CdZnSeTe (P3m1)
functional: DFT-PBE
remark: without LO-TO splitting
highest phonon wavenumber at q = 0 (without LO–TO splitting): 181 cm^-1

ZrTiN2 (P4/mmm), at 6 GPa
functional: DFT-PBE
remark: without LO-TO splitting
highest phonon wavenumber at q = 0 (without LO–TO splitting): 573 cm^-1

gamma-TiCu (P4/nmm), at 4 GPa
functional: DFT-PBE
remark: without LO-TO splitting
highest phonon wavenumber at q = 0 (without LO–TO splitting): 312 cm^-1

ordered Cd₀.₅Hg₀.₅S (P3m1)
functional: PET-OMAD-S (machine-learned potential)
remark: without LO-TO splitting
highest phonon wavenumber at q = 0 (without LO–TO splitting): 289 cm^-1

B₅P₃N₂ (R3m)
functional: GFN1-xTB (tight binding)
remark: without LO-TO splitting
highest phonon wavenumber at q = 0 (without LO–TO splitting): 989 cm^-1

Cu₆InBi (Pmm2)
functional: PET-OMat-S (machine-learned potential)
remark: without LO-TO splitting
highest phonon wavenumber at q = 0 (without LO–TO splitting): 211 cm^-1

LiLaIn₆ (P4/mmm), uniaxial [110] strain of +3%
functional: DFT-r2SCAN
remark: doubtful: the k-mesh, or the interpolation on it, may be too coarse; without LO-TO splitting
highest phonon wavenumber at q = 0 (without LO–TO splitting): 216 cm^-1

CaGa6 (Pm-3m)
functional: DFT-PBEsol
remark: without LO-TO splitting
highest phonon wavenumber at q = 0 (without LO–TO splitting): 371 cm^-1